First-principles data

| compound | space group | system | functional | remark | result |
|---|---|---|---|---|---|
| gaseous PdO2 | - | name: palladium dioxide | ωB97M-V//ωB97X-D3(BJ) | the singlet is spin-contaminated, so the true gap may differ much; a ground state's spin is unsure; spin-contaminated | electronic energy of the singlet relative to the triplet 0.14 eV |
| NH$_3$* + Cl* -> NH$_2$* + HCl* on Al/Ir-terminated IrAl (110) | - | - | harmonic transition-state theory on r²SCAN+rVV10//rev-vdW-DF2 | the same calculation in rev-vdW-DF2 missed its lab check on barriers | log10 of the backward rate constant in s⁻¹ (300 °C, per site at unit coverages) 10.7 |
| GaN | - | Pt$_{Ga}$, energetically preferred configuration in each charge state | HSE06 | not checked against measurements | relaxation volume (charge +1, Fermi level at the valence band top) 5.4 Å³; relaxation volume (charge +1, Fermi level at the conduction band bottom) 11.5 Å³; slope of the formation energy with tensile biaxial strain in the (001) plane (charge +1, Fermi level at the valence band top) -189 meV/%; slope of the formation energy with tensile strain under uniaxial stress along [100] (charge +1, Fermi level at the valence band top, minimum over orientations) -78 meV/%; slope of the formation energy with tensile strain under uniaxial stress along [100] (charge +1, Fermi level at the valence band top, maximum over orientations) -57 meV/% |
| Ru | P6$_3$/mmc, No. 194 | interstitial H (H$_{i}$) diffusion, at the top of the highest barrier on the 3D diffusion pathway, 3 Ru neighboring H | r2SCAN | rough, from a coarse k-mesh | relaxation volume 3.5 Å³ |